crystal	space group	system	observed	theory	remark	formation energy [eV per atom]
Sr2MgI6	C2/m	-	-	DFT (LDA)	doubtful: it includes the strain energy of another functional's geometry	-1.81
SrCu	Pm-3m	-	-	MS-B86bl	-	0.13
LiTlO	Pmmn	-	-	DFT-r2SCAN	-	-1.36
Ca2RuPtO6	C2/m	-	-	vdW-DF-cx	-	-1.98
Mg2HgS2Te	I-4m2	-	-	DFT-PBEsol	-	-0.77
HgZn4S2Te3	R3m	-	-	PET-OMAD-S (machine-learned potential)	-	-0.42
Ca2MnBiO6	C2/m	-	-	DFT-PBEsol	-	-2.10
ordered GeS0.5Se0.25Te0.25	R3m	ordered R3m structure with 10% unlike-atom pairs	-	DFT-r2SCAN	-	-0.11
Pt4Al5Ge	Cmmm	-	-	PET-OMAD-S (machine-learned potential)	-	-0.68
SnZn5Se5Te	P3m1	-	-	DFT-PBEsol	-	-0.38
HfRh4Zn2Si	P4/mmm	-	-	DFT-PBEsol	-	-0.79
As8S9	R-3m	-	-	rev-vdW-DF2	-	-0.18
Zr2RuPt3Si4	P-4m2	-	-	DFT-PBEsol	-	-0.95
cubic YOH	F-43m	-	-	DFT-HSE06	doubtful: it includes the strain energy of another functional's geometry	-2.45
LuHfN2	R-3m	-	-	DFT-PBEsol	-	-2.02
YCo2P2	P4/nmm	-	-	OFR2	doubtful: it includes the strain energy of another functional's geometry	-1.04
AuAg	P21/m	-	Ag0.5Au0.5 (alloy, Fm-3m): formation enthalpy -0.95 kcal/mol (solid solution)	DFT-r2SCAN	-	-0.07
Co3Pt2Fe3	R-3m	-	-	MACE-MPA-0 (machine-learned potential)	-	0.00
AuMg5Ga4	R-3m	-	-	SG4	doubtful: it includes the strain energy of another functional's geometry	-0.16
ordered RbMg0.5Cd0.5F3	Fm-3m	-	-	DFT-r2SCAN	-	-3.16
PdCu5	P-62m	-	-	DFT-r2SCAN	-	-0.04
Ag2HgSnS2Se2	P1	ordered P1 structure with 50% unlike-atom pairs	-	MACE-MPA-0 (machine-learned potential)	-	-0.20
Mg2Fe3Al	R-3m	-	-	BLYP	doubtful: it includes the strain energy of another functional's geometry	-0.06
Hf2CoMg	F-43m	-	-	DFT-HSE06	doubtful: it includes the strain energy of another functional's geometry	0.47
Ga4NPAs2	P3m1	-	-	DFT-PBEsol	-	-0.18
InGeSb	Cm	-	-	PET-OMat-S (machine-learned potential)	-	0.11
BeCu2SiS4	Aem2	-	-	DFT-HSE06	-	-0.74
ScInTeS5	P1	-	-	MACE-MPA-0 (machine-learned potential)	-	-0.64
ordered In4PbAs0.5P1.5	Pm	-	-	r2SCAN+rVV10	-	-0.12
PbSe2	Pbcn	-	-	DFT-PBEsol	-	-0.25
Na4SrCO	P-6m2	-	-	MACE-MPA-0 (machine-learned potential)	-	0.10
Au4Sn	I4/m	-	-	DFT-r2SCAN	-	0.00